Relaxed structures from a DFT study of interstitial Hf at the perfect screw dislocation in Si (Fd-3m)

They can include metastable forms and reference structures, such as a clean host or a free molecule. Learned potentials proposed many of the starting structures, and made any amorphous part.

The defect in the dipole's cell (HfSi576, charge +1, net moment 1 μB), relaxed in r2SCAN:
577
Lattice="20.3435 -18.8596 1.9249 19.8426 18.8596 -1.9245 0 0 15.3992" pbc="T T T"
Si 28.877 9.826 -0.933
Si 13.283 8.964 -0.693
Si 26.644 9.081 -0.714
Si 13.278 6.609 -0.626
Si 15.503 9.766 -0.554
Si 24.41 13.011 -0.569
Si 17.761 5.871 -0.458
Si 24.426 5.928 -0.512
Si 19.971 9.036 -0.491
Si 22.191 9.844 -0.527
Si 15.505 12.123 -0.528
Si 22.188 12.202 -0.484
Si 17.721 12.931 -0.453
Si 19.977 6.68 -0.443
Si 17.788 3.519 -0.316
Si 17.704 15.287 -0.333
Si 19.916 16.101 -0.302
Si 19.857 18.453 -0.061
Si 13.57 -0.452 0.05
Si 15.735 0.363 -0.026
Si 39.068 0.38 -0.009
Si 5.599 0.443 0.076
Si 28.778 0.513 0.315
Si 24.641 -3.506 0.4
Si 13.503 -2.811 0.362
Si 5.491 2.787 0.352
Si 26.862 -2.698 0.543
Si 34.514 3.432 0.486
Si 11.317 -3.697 0.647
Si 7.721 3.511 0.604
Si 11.3 -6.016 0.725
Si 32.235 2.624 0.671
Si 7.712 5.886 0.7
Si 29.144 -6.667 0.836
Si 9.926 6.654 1.048
Si 29.965 6.762 0.981
Si 9.925 9.018 0.968
Si 29.991 9.1 0.978
Si 9.047 -6.676 1.054
Si 31.358 -5.895 1.175
Si 27.725 6.029 1.222
Si 12.16 9.762 1.186
Si 31.35 -3.518 1.265
Si 12.205 2.678 1.349
Si 14.408 5.843 1.346
Si 25.536 9.856 1.257
Si 25.541 12.219 1.309
Si 6.764 -2.661 1.378
Si 27.64 3.712 1.35
Si 16.631 6.639 1.441
Si 23.314 6.71 1.423
Si 16.627 8.993 1.385
Si 23.311 9.066 1.384
Si 18.845 9.801 1.431
Si 14.379 12.913 1.378
Si 4.547 -3.486 1.497
Si 33.583 -2.796 1.5
Si 14.425 3.486 1.494
Si 21.097 5.901 1.492
Si 18.841 12.156 1.465
Si 21.058 12.964 1.462
Si 10.287 -0.547 1.602
Si 18.908 2.733 1.645
Si 25.491 2.793 1.581
Si 21.117 3.546 1.629
Si 21.035 15.318 1.593
Si 33.462 -0.444 1.77
Si 23.325 -0.386 1.928
Si 35.699 0.336 1.873
Si 2.203 0.415 1.896
Si 12.406 0.355 1.884
Si 18.987 0.383 1.909
Si 25.488 0.431 1.86
Si 16.78 -0.431 1.958
Si 6.681 -0.336 2.022
Si 19.165 -16.13 2.157
Si 21.375 -15.306 2.187
Si 21.275 -3.543 2.212
Si 16.832 -2.784 2.188
Si 21.353 -12.952 2.329
Si 19.086 -6.702 2.34
Si 21.305 -5.897 2.35
Si 14.62 -3.584 2.293
Si 23.485 -2.728 2.26
Si 35.699 2.667 2.305
Si 4.365 3.576 2.276
Si 16.881 -12.22 2.372
Si 23.57 -12.147 2.405
Si 16.871 -9.86 2.43
Si 23.566 -9.789 2.439
Si 19.097 -9.059 2.38
Si 14.632 -5.938 2.426
Si 14.648 -13 2.509
Si 25.79 -6.627 2.514
Si 10.153 -2.769 2.515
Si 12.397 -9.071 2.649
Si 25.786 -8.982 2.576
Si 12.413 -6.723 2.639
Si 28.038 -3.494 2.585
Si 8.819 2.87 2.65
Si 31.094 3.514 2.628
Si 28.027 -5.863 2.701
Si 28.788 0.56 2.833
Si 31.128 5.873 2.772
Si 8.714 0.565 2.929
Si 7.929 -5.859 3.048
Si 11.059 5.85 3.041
Si 28.867 9.872 2.951
Si 32.506 -6.746 3.098
Si 28.857 2.867 3.134
Si 7.945 -3.491 3.157
Si 30.248 -2.77 3.217
Si 11.064 3.484 3.181
Si 13.283 6.634 3.229
Si 26.635 6.737 3.202
Si 13.276 8.996 3.161
Si 26.644 9.092 3.172
Si 15.505 9.772 3.29
Si 22.187 9.838 3.322
Si 15.501 12.126 3.309
Si 24.406 13.001 3.272
Si 34.711 -3.588 3.421
Si 17.754 5.865 3.391
Si 24.418 5.938 3.355
Si 19.973 6.674 3.405
Si 19.967 9.03 3.356
Si 22.186 12.194 3.364
Si 17.72 12.93 3.394
Si 36.927 -2.792 3.53
Si 3.4 -2.72 3.477
Si 15.562 2.697 3.477
Si 17.777 3.51 3.533
Si 24.412 3.584 3.501
Si 17.705 15.284 3.513
Si 19.914 16.1 3.548
Si 22.215 2.765 3.586
Si 26.757 -0.344 3.73
Si 3.251 -0.379 3.808
Si 36.883 -0.438 3.754
Si 15.606 0.356 3.833
Si 22.284 0.414 3.842
Si 32.492 0.362 3.829
Si 39.089 0.38 3.816
Si 19.85 18.45 3.805
Si 13.381 -0.457 3.933
Si 20.097 -0.405 3.865
Si 5.413 0.438 3.891
Si 22.5 -16.095 4.087
Si 18.057 -15.34 4.118
Si 17.95 -3.57 4.129
Si 20.161 -2.757 4.108
Si 30.38 -0.55 4.135
Si 24.633 -3.489 4.246
Si 13.49 -2.8 4.212
Si 5.484 2.796 4.197
Si 34.5 3.495 4.24
Si 18.006 -12.987 4.277
Si 24.69 -12.93 4.331
Si 20.229 -12.179 4.261
Si 20.221 -9.822 4.307
Si 22.444 -9.017 4.349
Si 15.754 -6.723 4.337
Si 22.437 -6.659 4.299
Si 17.973 -5.924 4.259
Si 15.754 -9.08 4.371
Si 24.66 -5.851 4.395
Si 26.853 -2.67 4.366
Si 32.282 2.678 4.406
Si 13.51 -12.226 4.466
Si 26.912 -12.148 4.504
Si 13.532 -9.875 4.516
Si 26.911 -9.794 4.517
Si 11.258 -3.517 4.463
Si 7.665 3.688 4.488
Si 11.26 -5.889 4.568
Si 7.672 6.006 4.566
Si 29.146 -6.685 4.69
Si 29.14 -9.043 4.763
Si 30 6.672 4.75
Si 9.929 9.025 4.819
Si 30.008 9.034 4.796
Si 9.039 -6.635 4.93
Si 9.923 6.667 4.893
Si 31.399 -6.024 5.011
Si 31.412 -3.704 5.081
Si 27.787 5.893 5.069
Si 12.158 9.773 5.064
Si 25.518 9.883 5.114
Si 6.773 -2.694 5.202
Si 12.213 2.649 5.228
Si 27.785 3.518 5.176
Si 14.406 5.832 5.194
Si 16.624 8.996 5.233
Si 23.303 9.07 5.239
Si 25.524 12.235 5.167
Si 14.39 12.89 5.23
Si 4.553 -3.502 5.336
Si 14.432 3.469 5.348
Si 21.088 5.906 5.345
Si 16.629 6.638 5.291
Si 23.303 6.714 5.282
Si 18.846 9.8 5.28
Si 18.844 12.156 5.312
Si 21.062 12.968 5.31
Si 33.6 -2.819 5.354
Si 8.693 0.534 5.449
Si 25.559 2.787 5.411
Si 21.044 15.325 5.44
Si 18.897 2.734 5.496
Si 21.103 3.552 5.486
Si 33.666 -0.459 5.654
Si 6.574 -0.37 5.728
Si 18.966 0.383 5.738
Si 25.681 0.442 5.676
Si 35.832 0.353 5.735
Si 16.777 -0.435 5.762
Si 23.458 -0.375 5.77
Si 2.21 0.413 5.791
Si 12.301 0.325 5.879
Si 19.18 -16.129 6.009
Si 21.389 -15.313 6.034
Si 16.824 -2.785 6.03
Si 14.614 -3.592 6.138
Si 21.288 -3.531 6.066
Si 23.504 -2.717 6.119
Si 35.686 2.695 6.07
Si 4.376 3.576 6.127
Si 21.356 -12.958 6.174
Si 16.883 -12.209 6.227
Si 19.1 -9.049 6.233
Si 19.093 -6.693 6.193
Si 21.313 -5.887 6.202
Si 14.661 -13.01 6.332
Si 23.575 -12.153 6.252
Si 16.878 -9.852 6.278
Si 23.567 -9.797 6.287
Si 14.629 -5.946 6.266
Si 25.793 -9.015 6.419
Si 12.404 -6.723 6.442
Si 25.786 -6.653 6.357
Si 28.008 -3.503 6.406
Si 8.823 2.756 6.357
Si 31.117 3.481 6.444
Si 12.396 -9.078 6.459
Si 28.011 -5.869 6.543
Si 10.162 -2.878 6.511
Si 31.133 5.849 6.597
Si 30.361 -0.582 6.654
Si 10.267 -0.573 6.783
Si 28.883 9.82 6.775
Si 7.909 -5.845 6.918
Si 30.259 -2.89 6.923
Si 11.041 5.846 6.885
Si 32.504 -6.733 6.996
Si 7.913 -3.484 7.044
Si 11.029 3.479 7.004
Si 26.645 6.729 6.994
Si 13.282 8.964 7.007
Si 26.648 9.078 6.988
Si 28.912 2.763 7.107
Si 13.277 6.609 7.074
Si 15.503 9.765 7.143
Si 24.406 13.014 7.135
Si 17.758 5.874 7.243
Si 24.432 5.927 7.192
Si 19.967 9.038 7.211
Si 22.186 9.847 7.176
Si 15.506 12.12 7.167
Si 22.184 12.204 7.219
Si 17.724 12.921 7.245
Si 34.728 -3.625 7.26
Si 3.417 -2.721 7.321
Si 15.575 2.705 7.337
Si 24.447 3.573 7.332
Si 19.974 6.682 7.26
Si 36.934 -2.808 7.381
Si 22.234 2.766 7.422
Si 17.783 3.521 7.388
Si 17.709 15.274 7.364
Si 19.917 16.097 7.397
Si 32.406 0.308 7.532
Si 36.906 -0.46 7.626
Si 22.287 0.413 7.647
Si 19.862 18.449 7.637
Si 3.378 -0.377 7.67
Si 20.08 -0.404 7.692
Si 26.667 -0.37 7.717
Si 15.733 0.363 7.675
Si 39.087 0.375 7.681
Si 13.569 -0.452 7.751
Si 5.601 0.443 7.775
Si 22.515 -16.093 7.938
Si 18.052 -15.338 7.961
Si 17.943 -3.564 7.976
Si 20.154 -2.754 7.954
Si 28.789 0.534 7.99
Si 34.518 3.472 8.033
Si 18.02 -12.986 8.119
Si 20.237 -12.177 8.107
Si 22.439 -6.662 8.149
Si 17.966 -5.92 8.108
Si 24.646 -3.504 8.099
Si 13.503 -2.811 8.063
Si 5.491 2.787 8.051
Si 24.694 -12.929 8.188
Si 20.226 -9.822 8.154
Si 15.75 -9.079 8.217
Si 22.447 -9.018 8.196
Si 15.746 -6.722 8.187
Si 24.662 -5.862 8.242
Si 26.868 -2.695 8.241
Si 32.308 2.628 8.198
Si 13.517 -12.224 8.295
Si 11.317 -3.697 8.349
Si 7.721 3.511 8.304
Si 26.907 -12.127 8.401
Si 13.521 -9.86 8.355
Si 26.909 -9.778 8.394
Si 11.302 -6.016 8.428
Si 7.711 5.885 8.4
Si 29.144 -6.673 8.535
Si 29.144 -9.036 8.615
Si 30.018 6.661 8.599
Si 30.02 9.025 8.647
Si 9.925 6.653 8.749
Si 9.924 9.017 8.669
Si 9.051 -6.679 8.762
Si 31.36 -5.91 8.876
Si 27.762 6.004 8.903
Si 12.16 9.759 8.889
Si 31.359 -3.538 8.963
Si 12.201 2.678 9.05
Si 27.767 3.686 8.992
Si 14.406 5.844 9.047
Si 25.538 9.854 8.956
Si 25.54 12.218 9.009
Si 6.761 -2.657 9.083
Si 16.628 6.642 9.142
Si 23.316 6.709 9.123
Si 16.623 8.997 9.088
Si 23.311 9.066 9.084
Si 18.842 9.803 9.134
Si 14.384 12.896 9.082
Si 4.543 -3.483 9.201
Si 33.61 -2.864 9.182
Si 14.42 3.486 9.195
Si 21.098 5.902 9.192
Si 18.837 12.157 9.169
Si 21.054 12.966 9.165
Si 10.285 -0.546 9.303
Si 18.909 2.733 9.345
Si 25.576 2.794 9.259
Si 21.119 3.546 9.329
Si 21.03 15.319 9.297
Si 33.527 -0.54 9.421
Si 35.738 0.305 9.547
Si 23.34 -0.381 9.627
Si 2.205 0.414 9.596
Si 12.404 0.355 9.584
Si 18.986 0.384 9.61
Si 25.507 0.434 9.556
Si 16.78 -0.432 9.658
Si 6.677 -0.334 9.726
Si 19.212 -16.131 9.828
Si 35.79 2.656 9.784
Si 21.407 -15.303 9.874
Si 21.28 -3.539 9.911
Si 16.831 -2.785 9.888
Si 21.358 -12.95 10.022
Si 19.09 -6.699 10.038
Si 21.309 -5.893 10.049
Si 14.619 -3.588 9.993
Si 23.491 -2.723 9.959
Si 4.367 3.576 9.978
Si 16.886 -12.218 10.067
Si 23.574 -12.144 10.102
Si 16.878 -9.861 10.121
Si 23.57 -9.787 10.137
Si 19.1 -9.055 10.078
Si 14.63 -5.943 10.123
Si 14.666 -13.027 10.156
Si 25.793 -6.624 10.213
Si 10.151 -2.767 10.214
Si 12.408 -9.088 10.328
Si 25.789 -8.98 10.275
Si 12.415 -6.739 10.337
Si 28.048 -3.491 10.282
Si 31.19 3.449 10.255
Si 28.032 -5.86 10.4
Si 8.814 2.871 10.352
Si 31.161 5.817 10.448
Si 28.812 0.56 10.508
Si 8.711 0.566 10.63
Si 28.883 9.836 10.616
Si 7.929 -5.86 10.747
Si 11.057 5.85 10.742
Si 32.507 -6.75 10.802
Si 28.935 2.857 10.832
Si 7.944 -3.491 10.859
Si 30.263 -2.769 10.911
Si 11.061 3.484 10.883
Si 13.281 6.634 10.931
Si 26.654 6.72 10.881
Si 13.275 8.996 10.864
Si 26.655 9.077 10.861
Si 24.432 5.932 11.046
Si 15.503 9.774 10.997
Si 22.187 9.838 11.021
Si 15.499 12.128 11.022
Si 24.405 13.001 10.97
Si 34.721 -3.613 11.126
Si 17.753 5.866 11.09
Si 19.972 6.675 11.104
Si 19.966 9.031 11.057
Si 22.184 12.195 11.064
Si 17.717 12.933 11.1
Si 36.933 -2.809 11.225
Si 3.395 -2.718 11.18
Si 15.56 2.697 11.176
Si 17.775 3.51 11.23
Si 24.446 3.577 11.171
Si 17.698 15.288 11.223
Si 22.238 2.765 11.273
Si 19.907 16.102 11.254
Si 36.893 -0.46 11.443
Si 26.78 -0.34 11.426
Si 3.245 -0.378 11.513
Si 32.596 0.228 11.452
Si 15.604 0.355 11.532
Si 22.29 0.415 11.538
Si 39.091 0.373 11.515
Si 19.839 18.452 11.514
Si 13.379 -0.459 11.632
Si 20.101 -0.404 11.563
Si 5.409 0.44 11.595
Si 34.724 3.441 11.716
Si 22.503 -16.096 11.787
Si 18.118 -15.342 11.782
Si 17.952 -3.57 11.828
Si 20.163 -2.756 11.806
Si 30.416 -0.536 11.801
Si 24.64 -3.486 11.944
Si 13.489 -2.803 11.91
Si 32.53 2.51 11.86
Si 5.477 2.797 11.904
Si 18.022 -12.99 11.961
Si 24.69 -12.93 12.031
Si 20.24 -12.177 11.96
Si 20.228 -9.82 12.003
Si 22.449 -9.015 12.047
Si 15.756 -6.725 12.034
Si 22.441 -6.656 11.998
Si 17.974 -5.924 11.957
Si 13.528 -12.241 12.122
Si 15.76 -9.083 12.062
Si 24.664 -5.848 12.094
Si 26.862 -2.666 12.062
Si 26.912 -12.148 12.204
Si 13.542 -9.886 12.202
Si 26.911 -9.793 12.217
Si 11.256 -3.52 12.16
Si 7.66 3.688 12.191
Si 11.26 -5.894 12.257
Si 7.67 6.006 12.267
Si 29.146 -6.684 12.391
Si 30.003 6.657 12.42
Si 29.139 -9.042 12.464
Si 9.928 9.027 12.52
Si 30.003 9.023 12.483
Si 9.046 -6.661 12.613
Si 9.922 6.669 12.594
Si 31.398 -6.021 12.713
Si 31.413 -3.701 12.784
Si 27.789 5.889 12.764
Si 12.157 9.777 12.766
Si 25.524 9.876 12.802
Si 6.771 -2.693 12.9
Si 12.213 2.649 12.927
Si 27.791 3.515 12.852
Si 14.406 5.831 12.894
Si 16.625 8.995 12.936
Si 23.307 9.067 12.933
Si 25.527 12.229 12.861
Si 14.385 12.902 12.944
Si 4.551 -3.502 13.036
Si 14.431 3.469 13.047
Si 21.091 5.904 13.039
Si 16.629 6.637 12.992
Si 23.308 6.71 12.971
Si 18.846 9.802 12.981
Si 18.843 12.159 13.015
Si 21.062 12.969 13.011
Si 33.608 -2.84 13.061
Si 25.56 2.786 13.101
Si 21.042 15.326 13.141
Si 8.692 0.534 13.15
Si 18.901 2.733 13.188
Si 21.11 3.55 13.171
Si 33.67 -0.489 13.372
Si 6.573 -0.369 13.429
Si 35.831 0.329 13.41
Si 18.967 0.382 13.434
Si 25.688 0.441 13.369
Si 16.777 -0.436 13.459
Si 23.462 -0.374 13.467
Si 2.201 0.413 13.496
Si 12.301 0.324 13.578
Si 19.177 -16.136 13.704
Si 21.386 -15.317 13.738
Si 16.824 -2.786 13.727
Si 35.694 2.662 13.737
Si 14.613 -3.593 13.836
Si 21.29 -3.53 13.764
Si 23.507 -2.717 13.816
Si 4.364 3.576 13.834
Hf 33.182 4.12 13.82
Si 21.358 -12.961 13.875
Si 16.916 -12.213 13.93
Si 19.106 -9.051 13.93
Si 19.094 -6.694 13.891
Si 21.315 -5.887 13.901
Si 14.706 -13.033 13.963
Si 23.576 -12.153 13.954
Si 16.884 -9.853 13.969
Si 23.568 -9.797 13.987
Si 14.629 -5.948 13.961
Si 12.386 -9.077 14.128
Si 25.794 -9.012 14.119
Si 12.402 -6.719 14.135
Si 25.788 -6.649 14.057
Si 28.011 -3.492 14.106
Si 8.824 2.756 14.058
Si 28.013 -5.862 14.243
Si 10.163 -2.88 14.207
Si 30.355 -0.549 14.326
Si 31.033 6.017 14.399
Si 10.267 -0.575 14.482
Si 30.809 3.642 14.466
Si 7.912 -5.856 14.602
Si 30.26 -2.863 14.619
Si 11.041 5.846 14.584
Si 32.502 -6.727 14.699
Si 7.915 -3.492 14.735
Si 11.03 3.479 14.704
Si 26.639 6.733 14.688
Si 28.715 2.758 14.895
Si 34.715 -3.607 14.987
Si 3.416 -2.72 15.021
Si 15.579 2.704 15.034
Si 24.43 3.573 15.02
Si 36.921 -2.788 15.089
Si 22.222 2.765 15.114
Si 32.384 0.348 15.22
Si 36.879 -0.434 15.342
Si 22.285 0.412 15.342
Si 3.376 -0.377 15.371
Si 20.079 -0.404 15.388
Si 26.653 -0.372 15.421
Si 22.498 -16.094 15.651
Si 18.045 -15.34 15.661
Si 17.943 -3.562 15.674
Si 20.155 -2.754 15.652
Si 18.022 -12.991 15.831
Si 20.239 -12.181 15.81
Si 22.437 -6.664 15.849
Si 17.97 -5.918 15.806
Si 24.692 -12.929 15.891
Si 20.223 -9.826 15.854
Si 15.774 -9.069 15.914
Si 22.445 -9.02 15.896
Si 15.748 -6.712 15.886
Si 24.66 -5.864 15.942
Si 13.522 -9.774 16.045
Si 13.478 -12.119 16.058
Si 26.906 -12.127 16.102
Si 26.909 -9.776 16.094
Si 29.144 -9.032 16.315
